alpha-Al2O3 (space group R-3c), La on Al's site next to Mg on Al's site, charge -1, atom: Al with 6 O at 1.79 to 1.99 Å, 2.8 Å from the defect / PBEsol ΔSCF on r2SCAN geometries (remark: such values missed their lab check, which had only other elements) / core-level Al 2p binding-energy shift (relative to the perfect crystal) -0.58 eV
a-Al2O3 on a-In3GaZn2O8, Al atom (bonded to 3 O at 1.71 to 1.78 Å and 1 N at 1.89 Å; bonded to the added N; 0.5 Å into the amorphous Al2O3 from the interface) at an O vacancy with added N (charge +1; 0.1 Å into the amorphous In3GaZn2O8 from the interface) in a stack / r2SCAN ΔSCF on HSE06 geometries (remark: atoms' shifts narrowly missed their lab check; one small model of the interface; the frozen core made Al's shifts 12% off in test molecules) / core-level Al 2p binding-energy shift (relative to the same atom without the defect) 0.56 eV
rhombohedral AlLaO3 (space group #167), oxygen divacancy, charge +2, atom: Al with 5 O at 1.80 to 1.87 Å, 2.0 Å from the defect / PBEsol ΔSCF on r2SCAN geometries (remark: such values missed their lab check, which had only other elements) / core-level Al 2p binding-energy shift (relative to the perfect crystal) 0.10 eV
wurtzite AlN (space group #186), Hf replacing Al paired with a native N interstitial, charge 0, atom: Al with 5 N at 1.90 to 1.93 Å, 1.9 Å from the defect / PBEsol ΔSCF on r2SCAN geometries (remark: such values missed their lab check, which had only other elements) / core-level Al 2p binding-energy shift (relative to the perfect crystal) -0.19 eV
4H-SiC (space group P63mc), Al on Si's site next to Cl on C's site, 4H polytype, charge 0, on the Si site with 4 C at 1.89 to 1.90 Å and the C site with 4 Si at 1.88 to 1.90 Å, atom: Al with 3 C at 1.91 Å and 1 Cl at 2.28 Å, part of the defect / r2SCAN ΔSCF (remark: such values missed their lab check, which had only other elements) / core-level Al 2p binding-energy shift (relative to Al on Si's site at charge -1) 1.36 eV / initial-state part of the Al 2p shift (relative to Al on Si's site at charge -1) 1.30 eV / final-state (screening) part of the Al 2p shift (relative to Al on Si's site at charge -1) 0.06 eV
a-Al2O3 on a-InGa3Zn2O8, Al atom (bonded to 4 O at 1.77 to 2.01 Å and 1 N at 2.01 Å; bonded to the added N; 0.1 Å into the amorphous InGa3Zn2O8 from the interface) at N on O's site with added H (charge 0; 1.0 Å into the amorphous InGa3Zn2O8 from the interface) in a stack / HSE06 ΔSCF (remark: atoms' shifts narrowly missed their lab check; one small model of the interface; the frozen core made Al's shifts 12% off in test molecules) / core-level Al 2p binding-energy shift (relative to the same atom without the defect) -0.10 eV
a-Al2O3 on a-SiO2, Al atom (bonded to 4 O at 1.75 to 1.84 Å; 3.0 Å from the defect's centre; 5.4 Å into the amorphous Al2O3 from the interface) at an O vacancy (charge +2; 5.2 Å into the amorphous Al2O3 from the interface) in a stack / PBEsol ΔSCF on HSE06 geometries (remark: atoms' shifts narrowly missed their lab check; one small model of the interface; includes a wider rearrangement of the stack; the frozen core made Al's shifts 12% off in test molecules) / core-level Al 2p binding-energy shift (relative to the mean line inside the amorphous Al2O3 without the defect) 0.85 eV / initial-state part of the Al 2p shift (relative to the mean line inside the amorphous Al2O3 without the defect) 0.85 eV / final-state (screening) part of the Al 2p shift (relative to the mean line inside the amorphous Al2O3 without the defect) 0.00 eV
amorphous Al2O3 on amorphous InGaZnO4, Al atom (bonded to 4 O at 1.75 to 1.99 Å; 3.8 Å from the defect's centre; 2.9 Å into the amorphous Al2O3 from the interface) at an O vacancy with added F (charge +1; 0.9 Å into the amorphous Al2O3 from the interface) in a stack / r2SCAN ΔSCF on HSE06 geometries (remark: atoms' shifts narrowly missed their lab check; one small model of the interface; includes a wider rearrangement of the stack; atoms move off their sites; the frozen core made Al's shifts 12% off in test molecules) / core-level Al 2p binding-energy shift (relative to the same atom without the defect) 1.08 eV
amorphous HfO2 between Ti3AlC(001) electrodes, Al atom (bonded to 1 H at 1.78 Å, 1 O at 1.97 Å and 4 Ti at 2.74 to 2.88 Å; bonded to the added H; in the electrode's outer plane) at interstitial H (0.9 Å outside the electrode's outer plane) in a stack / PBEsol ΔSCF on r2SCAN geometries (remark: atoms' shifts narrowly missed their lab check; one small model of the interface; the stack's own moments are left out; the frozen core made Al's shifts 12% off in test molecules) / core-level Al 2p binding-energy shift (relative to the mean line inside the electrode without the defect) 0.59 eV / initial-state part of the Al 2p shift (relative to the mean line inside the electrode without the defect) 0.47 eV / final-state (screening) part of the Al 2p shift (relative to the mean line inside the electrode without the defect) 0.12 eV
amorphous ZrO2 on amorphous Al2O3, Al atom (bonded to 5 O at 1.78 to 1.96 Å; 3.5 Å from the defect's centre; 2.3 Å into the amorphous Al2O3 from the interface) at interstitial H (charge +1; 1.8 Å into the amorphous Al2O3 from the interface) in a stack / PBEsol ΔSCF on HSE06 geometries (remark: atoms' shifts narrowly missed their lab check; one small model of the interface; the frozen core made Al's shifts 12% off in test molecules) / core-level Al 2p binding-energy shift (relative to the same atom without the defect) 0.28 eV / initial-state part of the Al 2p shift (relative to the same atom without the defect) 0.28 eV / final-state (screening) part of the Al 2p shift (relative to the same atom without the defect) 0.00 eV
Al2O3 on 4H-SiC(0001), Al atom (bonded to 2 O at 1.78 to 1.84 Å, 1 C at 2.00 Å and 1 Al at 2.49 Å; 2.0 Å from the defect's centre; 1.1 Å into the amorphous Al2O3 from the interface at the C face (000-1) of 4H-SiC) at an O vacancy (charge -2; 1.8 Å into the amorphous Al2O3 from the interface at the C face (000-1) of 4H-SiC) in a stack / r2SCAN ΔSCF on HSE06 geometries (remark: atoms' shifts narrowly missed their lab check; one small model of the interface; the frozen core made Al's shifts 12% off in test molecules) / core-level Al 2p binding-energy shift (relative to the same atom without the defect) -2.49 eV